Au(111) surface carrying 27.5 adsorbed oxygen atoms per nm², with no termination before adsorption, 0.87 nm² surface cell by RPBE//r2SCAN+rVV10 (remark: a rebuilt layer, which a real surface needn't reach; r2SCAN+rVV10 missed its lab check on level shifts) -> work function 6.43 eV, work function change upon surface modification 1.43 eV
gas-phase oxidative addition Ru(Me-amd)2(CO) + SiH2Cl2 → Ru(Me-amd)2(SiH2Cl)Cl(CO), Me-amd: N,N'-dimethylacetamidinate by r2SCAN-D4//ωB97X-D3(BJ) (remark: the same calculation in ωB97M-V missed its lab check on activation energies) -> ΔH‡ (298 K, singlet path, vs. separated reactants) -20.7 kJ/mol
bulk crystalline CuBr [F-43m], etch reaction CuBr(s) + Hhfac(g) → Cu(hfac)(g) + HBr(g) by rev-vdW-DF2//r2SCAN+rVV10 (remark: only r2SCAN+rVV10 has a lab check's verdict) -> overall reaction energy per removed atom 2.38 eV
initially bare Cu(111), then modified (added S: 4.6 per nm²), recoil ejection of S from the surface, kick along the outward normal to the S atom, which has 3 S-Cu bonds to the surface and is outermost, 0.66 nm² cell at 0 K by PBEsol on r2SCAN geometries (remark: the same calculation in r2SCAN missed its lab check on differences between elements' cohesive energies) -> vertical dissociation energy for removing a neutral sulfur atom at fixed geometry 4.96 eV